DFT results

compound, symmetry, method, result
Au2F5, P-1, r2SCAN, average QTAIM charge of Au 1.42 e; average QTAIM charge of F -0.57 e
Li2NpO4, Pnma, r2SCAN+U, average QTAIM charge of Li 0.90 e; average QTAIM charge of Np 2.85 e; average QTAIM charge of O -1.16 e
Sr2Pd12Ga7, P-6, r2SCAN, average QTAIM charge of Sr 1.41 e; average QTAIM charge of Pd -0.49 e; average QTAIM charge of Ga 0.44 e
IrPt2Al3, P4/mmm, r2SCAN, average QTAIM charge of Ir -2.51 e; average QTAIM charge of Pt -2.03 e; average QTAIM charge of Al 2.19 e
BaPb3Br4F4, P4mm, r2SCAN, average QTAIM charge of Ba 1.63 e; average QTAIM charge of Pb 1.46 e; average QTAIM charge of Br -0.69 e; average QTAIM charge of F -0.82 e
OsCl4F2, P-1, r2SCAN+rVV10, average QTAIM charge of Os 2.15 e; average QTAIM charge of Cl -0.26 e; average QTAIM charge of F -0.56 e
Rb2HgGeO4, I-4, r2SCAN, average QTAIM charge of Rb 0.85 e; average QTAIM charge of Hg 0.97 e; average QTAIM charge of Ge 2.38 e; average QTAIM charge of O -1.27 e
ScH2Br, R-3m, r2SCAN+rVV10, average QTAIM charge of Sc 1.82 e; average QTAIM charge of H -0.60 e; average QTAIM charge of Br -0.62 e
MnV2O6, C2/m, r2SCAN+U, average QTAIM charge of Mn 1.68 e; average QTAIM charge of V 2.32 e; average QTAIM charge of O -1.05 e
Cs2KPuCl6, P21/c, r2SCAN+U, average QTAIM charge of Cs 0.89 e; average QTAIM charge of K 0.86 e; average QTAIM charge of Pu 2.06 e; average QTAIM charge of Cl -0.78 e
Mg3IrAl3Ge2, P-62m, r2SCAN, average QTAIM charge of Mg 1.61 e; average QTAIM charge of Ir -4.59 e; average QTAIM charge of Al 1.64 e; average QTAIM charge of Ge -2.59 e
Al2SnO(BO3)2, R32, r2SCAN, average QTAIM charge of Al 2.58 e; average QTAIM charge of Sn 1.56 e; average QTAIM charge of B 2.43 e; average QTAIM charge of O -1.65 e
Ti2MnPd9, P4/mmm, r2SCAN, average QTAIM charge of Ti 1.59 e; average QTAIM charge of Mn 0.93 e; average QTAIM charge of Pd -0.46 e
Ga2Te2BrCl, Cm, r2SCAN+rVV10, average QTAIM charge of Ga 0.95 e; average QTAIM charge of Te -0.39 e; average QTAIM charge of Br -0.51 e; average QTAIM charge of Cl -0.60 e
Ra2NiCl6, Fm-3m, r2SCAN+U+rVV10, average QTAIM charge of Ra 1.67 e; average QTAIM charge of Ni 1.14 e; average QTAIM charge of Cl -0.75 e
TlFe2PdBr8, Cm, r2SCAN+U+rVV10, average QTAIM charge of Tl 0.73 e; average QTAIM charge of Fe 1.29 e; average QTAIM charge of Pd 0.66 e; average QTAIM charge of Br -0.50 e